Compound & Symmetry & System & Functional & Result \\
\hline
Pd$_{2}$AgZn & #123 & Ga$_\text{Zn}$, with 25% gallium & PBEsol & electronic density of states near the Fermi level (within about 0.4 eV) 0.262 states/eV per atom \\
CuZnGaSe$_{3}$ & #8 & (010) slab, 5.9-Å-thick slab & LDA & ionization potential 5.4 eV \\
CrPt$_{6}$Cu & #225 & neutral V$_\text{Cu}$, 32-atom host supercell & AM05 & electronic density of states near the Fermi level (within about 0.4 eV) 1.140 states/eV per atom; degree of spin polarisation around E$_{F}$ 20.17 %; maximum site-projected spin moment 2.559 Bohr magnetons \\
W$_{5}$Mo & #12 & (110) slab, 6.0-Å-thick slab & HSE06 & electronic density of states near the Fermi level (within about 0.2 eV) 0.718 states/eV per atom \\